Simulation summary

At the rev-vdW-DF2 level, HfSSe (P3̄m1, #164) (under 2 GPa) shows an a of 3.636 Å, a c of 11.62 Å, a ρ of 7.224 g/cc and a mean nearest-neighbour distance of 2.596 Å. Experimentally, HfSSe (CdI2 type, P-3m1) at ambient pressure has a = 3.682 Å. At the DFT (PBE) level, Fe₁₂Re₁₂W₅ (I4̄3m, #217) shows an a of 9.311 Å.